First-principles data

amorphous Si3N4 with surface concentrations [F] = 4.3 nm⁻² and [NH] = 4.3 nm⁻², etch step (*N)3SiF + HF(g) + HF(g) → (*N)2SiF2 + *NH + HF(g) (HF breaking the Si-N back bond, with a second HF as the proton's relay), Si site with initial bond lengths Si-F 1.58 Å and Si-N 1.73, 1.77, 1.80 Å, breaking the 1.80 Å bond, 1.16 nm² cell | rev-vdW-DF2//r2SCAN+rVV10 (remark: not checked against measurements; one patch of a glass that a learned potential made; one site of one small amorphous model; the surface is metastable, as it has a lower form) | total adsorption energy of the two co-adsorbed reactants (negative for exothermic adsorption) -1.10 eV
low-cristobalite SiO2(101) carrying 4.9 single silanol (≡Si–OH) sites per nm², etch step (*O)3Si(SH) + HF(g) + H2O(g) → (*O)3SiF + H2O(g) + H2S(g) (HF replacing SH, with H2O as the proton's relay), A_cell = 1.63 nm² | RPBE//r2SCAN+rVV10 (remark: not checked against measurements) | total adsorption energy of the two co-adsorbed reactants (negative for exothermic adsorption) -0.77 eV